{"compound": "NbPd5Al", "space_group": "No. 123", "system": "Zn atom occupying a Pd lattice site (11-fold site), 1 out of 20", "method": "SevenNet-l3i5 (machine-learned potential)", "substitution energy [eV]": 0.58}
{"compound": "Pd12CuIn3", "space_group": "No. 123", "system": "Sn atom occupying an In lattice site (site 1 of 2), 1 out of 6", "method": "r2SCAN-L", "remark": "doubtful: it includes the strain energy of another functional's geometry", "substitution energy [eV]": -0.08}
{"compound": "ZrAu2", "space_group": "No. 139", "system": "Pd atom occupying an Au lattice site, 1 out of 18", "method": "PBEsol", "substitution energy [eV]": -0.57}
{"compound": "Ba2MgTeO6", "space_group": "Fm-3m", "system": "Rb substituting for Ba, 1 in 8", "method": "PBEsol", "substitution energy [eV]": 4.77}
{"compound": "Ti4RuNi3", "space_group": "No. 123", "system": "Mo atom occupying a Ru lattice site, 1 out of 4", "method": "HSE06", "substitution energy [eV]": 1.19}
{"compound": "Sr2MgGa3Al4", "space_group": "No. 21", "system": "Ba atom occupying a Sr lattice site, 1 out of 6", "method": "PET-MAD-S 1.6 (machine-learned potential)", "substitution energy [eV]": -0.01}
{"compound": "CaAsSe3", "space_group": "No. 1", "system": "C atom occupying an As lattice site (site 1 of 2), 1 out of 6", "method": "vdW-DF2", "remark": "doubtful: it includes the strain energy of another functional's geometry", "substitution energy [eV]": 2.74}
{"compound": "ZrIBr2", "space_group": "No. 63", "system": "Se atom occupying a Br lattice site, 1 out of 16", "method": "r2SCAN+D3(BJ)", "substitution energy [eV]": 0.24}
{"compound": "MgO", "system": "Ge atom occupying a Mg lattice site, 1 out of 27", "method": "r2SCAN", "substitution energy [eV]": 6.05}
{"compound": "SO3", "space_group": "No. 14", "system": "vanadium atom occupying a S lattice site, 1 out of 8", "method": "rVV10", "substitution energy [eV]": -2.88}
{"compound": "TiNbCAs", "space_group": "P-6m2", "system": "Sb substituting for As (next to 6 Ti), 1 in 8", "method": "PBEsol", "substitution energy [eV]": 1.17}
{"compound": "Hf4Ir3Cu", "space_group": "No. 25", "system": "Mn atom occupying a Cu lattice site, 1 out of 4", "method": "PET-OMat-S (machine-learned potential)", "substitution energy [eV]": 0.93}